{"compound": "orthorhombic Li2Zn2Mo3O12", "space_group": "#62", "method": "r2SCAN+U", "bulk modulus B_0 [GPa]": 65}
{"compound": "(01-12) trigonal Ni15BeSi24 surface", "space_group": "#156", "system": "spin polarization neglected", "method": "r²SCAN", "specific surface energy [J/m^2]": 1.76}
{"compound": "(20-1) monoclinic SrPd3Bi2 surface", "space_group": "#12", "method": "r²SCAN", "workfunction [eV]": 2.88}
{"compound": "rhombohedral NaAsO2NH", "space_group": "#148", "method": "r²SCAN", "volume per atom [A^3/atom]": 12.7}
{"compound": "struvite-type TlMgAsO4·6H2O", "method": "r2SCAN+rVV10", "volume per atom [A^3/atom]": 9.6}
{"compound": "cubic Heusler Ni2MnGa", "method": "r2SCAN+rVV10", "volume per atom [A^3/atom]": 11.9}
{"compound": "Zn2Ni3SnO8", "space_group": "C2/m", "system": "(11-1) surface", "method": "r²SCAN", "specific surface energy [J/m^2]": 1.23}
{"compound": "(0001) CrSi2-type niobium digermanide surface", "system": "slab: large", "method": "r²SCAN", "r2SCAN-calculated fluorine adsorption energy ΔE_F [eV]": -1.592}
{"compound": "Fe5GaAl2", "space_group": "I4/mmm", "method": "r²SCAN", "ρ_calc [g/cm3]": 6.70, "energy above the convex hull of competing phases [meV/atom]": 35, "cohesive energy per atom [eV atom⁻¹]": 4.33, "electronic density of states at the Fermi level N(E_F) [per eV per atom]": 0.40}
{"compound": "CaHf3N4", "space_group": "P63/mmc", "method": "GGA-PBEsol", "bulk modulus B_0 [GPa]": 222}
{"compound": "Hf8C4N3", "space_group": "C2/m", "method": "r²SCAN", "volume per atom [A^3/atom]": 12.9}
{"compound": "cubic Na3VSe4", "space_group": "#217", "method": "r²SCAN", "shear modulus G [GPa]": 3.4, "Young's modulus (Y) [GPa]": 9.7}
{"compound": "tetragonal AgMg2AlSe4", "space_group": "#121", "method": "HSE", "calculated E_gap [eV]": 2.84}
{"compound": "monoclinic Sb3AsTe6", "space_group": "#11", "method": "r2SCAN+D4", "E_exf [meV/Å²]": 26.8}
{"compound": "Sc4In3Ga", "space_group": "P4/mmm", "method": "r²SCAN", "remark": "the magnetic order is undecided", "net spin moment [μ_B/atom]": 0.00}
{"compound": "ilmenite cadmium metatitanate", "space_group": "#148", "method": "r²SCAN", "shear modulus G [GPa]": 57, "Young's modulus (Y) [GPa]": 153, "measured": "CdTiO3 (perovskite, Pnma): shear modulus 98 GPa (isotropic aggregate value)"}